DFT results

Si-Si bond cleavage in SiH(SiH3)2-SiH3 (a cluster model of silicon) by H3PO4 in aqueous solution (extra explicit H2O: 3, etchant: 1 mol/L, pathway: direct, no adduct) was studied in LC-ωPBE-D3(BJ)/SMD//B3LYP-D4 (remark: this method missed its lab check), where its relative Gibbs energy of the pre-reactive complex (25 °C, separated reactants as zero) equals 29.4 kJ mol⁻¹, its transition-state free energy relative to infinitely separated reactants at 25 °C (Si–O bond forms as Si–Si bond breaks, with 2 H transfers) equals 155.0 kJ mol⁻¹ and its G_rel of the product complex (25 °C, reference: infinitely separated reactants) equals -28.1 kJ mol⁻¹.
P-O bond cleavage in PH(O)(OCH2CH3)-OCH2CH3 by OH⁻ in aqueous solution (3 additional explicit water molecules, 1 M etchant, associative mechanism) was studied in LC-ωPBE-D3(BJ)/SMD//B3LYP-D4 (remark: this method missed its lab check), where its relative Gibbs energy of the pre-reactive complex (25 °C, separated reactants as zero) equals 35.7 kJ mol⁻¹, its free energy of the P–O bond-forming transition state TS1 relative to the isolated reactants at 25 °C equals 73.6 kJ mol⁻¹, its Gibbs energy of the addition intermediate at 25 °C measured from the isolated reactants equals 50.2 kJ mol⁻¹, its G(TS2) − ΣG(isolated reactants) for P–O bond breaking with 2 H transfers at 25 °C equals 60.0 kJ mol⁻¹ and its G_rel of the product complex (25 °C, reference: infinitely separated reactants) equals -61.1 kJ mol⁻¹.
the cleavage of the Al–O bond by aqueous F⁻ in the AlF2(H2O)-OAl(OH)2(H2O) cluster model of Al2O3 (3 additional explicit waters, etchant concentration 1 mol/L, via initial coordination of the entering group to the metal) was studied in PBE0-D3(BJ)/SMD//B3LYP-D4 (remark: this method missed its lab check; includes the metal's uptake of water; the metal may hold too few waters; forms with a further bridge, which can be much lower, were left out), where its relative Gibbs energy of the pre-reactive complex (25 °C, separated reactants as zero) equals -20.8 kJ mol⁻¹, its G(TS1) − G(separated reactants) for Al–F bond formation with H transfer at 25 °C equals 13.5 kJ mol⁻¹, its relative free energy of the pre-cleavage intermediate carrying a new non-aqua ligand on the metal (25 °C, sum of isolated reactants set to zero) equals -44.1 kJ mol⁻¹, its Gibbs free energy change ΔG on going from the separated reactants to the second TS (Al–O scission) at 25 °C equals -10.9 kJ mol⁻¹ and its G_rel of the product complex (25 °C, reference: infinitely separated reactants) equals -29.7 kJ mol⁻¹.
Within ωB97M-V/SMD//B3LYP-D4, the aqueous cleavage of the Si-N bond of Si(OH)3-N(SiH3)2 (a cluster model of silicon nitride) by HO2⁻ (keeping its O-O bond) (3 additional explicit water molecules, 1 M etchant, associative mechanism) (remark: this method missed its lab check) is found to have a relative Gibbs energy of the pre-reactive complex (25 °C, separated reactants as zero) of -17.1 kJ mol⁻¹, a free energy of the Si–O bond-forming transition state TS1 relative to the isolated reactants at 25 °C of 20.4 kJ mol⁻¹, a ΔG of the first intermediate (adduct) vs. separated reactants at 25 °C of 8.9 kJ mol⁻¹, a ΔG of the second intermediate vs. separated reactants (adduct, 25 °C) of 52.0 kJ mol⁻¹ and a G_rel of the product complex (25 °C, reference: infinitely separated reactants) of -22.6 kJ mol⁻¹.
the aqueous cleavage of the Ge-H bond of Ge(GeH3)3-H (a cluster model of germanium) by F⁻ (3 further explicit waters, etchant at 1 mol/L, direct path with no adduct) was studied in r2SCAN-D4/SMD//B3LYP-D4 (remark: this method missed its lab check), where its relative Gibbs energy of the pre-reactive complex (25 °C, separated reactants as zero) equals 32.8 kJ mol⁻¹, its G(TS) − ΣG(isolated reactants) at 25 °C for Ge–F formation and Ge–H scission with H transfer equals 157.9 kJ mol⁻¹ and its G_rel of the product complex (25 °C, reference: infinitely separated reactants) equals 66.7 kJ mol⁻¹.
the aqueous cleavage of the Si-O bond of Si(OSiH3)2(CH3)-OSiH3 (a cluster model of a low-k organosilicate) by HF with HCl (3 further explicit waters, etchant at 1 mol/L, its parts already together, associative path) was studied in r2SCAN-D4/SMD//B3LYP-D4 (remark: this method missed its lab check), where its relative Gibbs energy of the pre-reactive complex (25 °C, separated reactants as zero) equals 31.6 kJ mol⁻¹, its free energy of activation from the separated reactants to the first transition state at 25 °C (Si–F bond formation with 3 hydrogen transfers) equals 76.2 kJ mol⁻¹, its ΔG of the first intermediate (adduct) vs. separated reactants at 25 °C equals 61.2 kJ mol⁻¹, its ΔG of the second intermediate vs. separated reactants (adduct, 25 °C) equals 62.0 kJ mol⁻¹ and its G_rel of the product complex (25 °C, reference: infinitely separated reactants) equals 23.2 kJ mol⁻¹.
Within PBE0-D3(BJ)/SMD//B3LYP-D4, the silicon nitride wet-etch step in which water, aided by H3PO4, cleaves the Si-N bond of the model cluster Si(NH2)2F-N(SiH3)2 in aqueous solution (3 additional explicit water molecules, 1 M etchant, associative mechanism) (remark: this method missed its lab check) is found to have a relative Gibbs energy of the pre-reactive complex (25 °C, separated reactants as zero) of 19.0 kJ mol⁻¹, a free energy of the Si–O bond-forming transition state TS1 relative to the isolated reactants at 25 °C of 24.6 kJ mol⁻¹, a ΔG of the first intermediate (adduct) vs. separated reactants at 25 °C of 2.5 kJ mol⁻¹, a ΔG of the second intermediate vs. separated reactants (adduct, 25 °C) of -17.8 kJ mol⁻¹, a G(TS3, H transfer) − G(isolated reactants) at 25 °C of -16.6 kJ mol⁻¹ and a relative free energy ΔG of the adduct INT3 at 25 °C with the separated reactants as reference of -43.6 kJ mol⁻¹.
the aqueous Si(OH)F2-OSiH3 + HF + H3O⁺ reaction (Si–O cleavage, SiO2 cluster model) (associative mechanism, 3 additional explicit waters, preformed etchant complex at 1 mol/L) was studied in ωB97M-V/C-PCM//B3LYP-D4 (remark: this method missed its lab check), where its relative Gibbs energy of the pre-reactive complex (25 °C, separated reactants as zero) equals 32.9 kJ mol⁻¹, its G(TS1) − G(separated reactants) for Si–F bond formation with H transfer at 25 °C equals 58.2 kJ mol⁻¹, its ΔG of the first intermediate (adduct) vs. separated reactants at 25 °C equals 39.5 kJ mol⁻¹, its ΔG of TS2 vs. separated reactants (H transfer, 25 °C) equals 43.3 kJ mol⁻¹, its ΔG of the second intermediate vs. separated reactants (adduct, 25 °C) equals 31.7 kJ mol⁻¹ and its Gibbs free energy change from the isolated reactants to transition state 3 (silicon–oxygen bond scission) at 25 °C equals 35.2 kJ mol⁻¹.